First-principles data

Compound, Symmetry, System, Method, Result
Mo3Sb, "Pm-3n, no. 223", -, PBEsol+DMFT, calculated band gap E_g 0.00 eV
O8P2W, "P-3m1, no. 164", "ultrathin sheet, N = 2 layers", r2SCAN+rVV10, energy of cleavage 0.91 J/m²